DFT results

Within BLYP, BMgN<sub>2</sub>Na (space group I-4m2, no. 119) is found to have an average high-frequency dielectric constant of 2.998, a long-wavelength index of refraction (isotropic average) of 1.731 and a birefringence Δn (n<sub>e</sub> − n<sub>o</sub>) of 0.226.

GeIn<sub>4</sub>S<sub>3</sub> (space group I4/mmm, no. 139) (uniaxially strained by -1% along [100]) was studied in DFT (PBEsol), where its lowest zone-center optical phonon frequency (negative if imaginary) equals 47.36 cm⁻¹.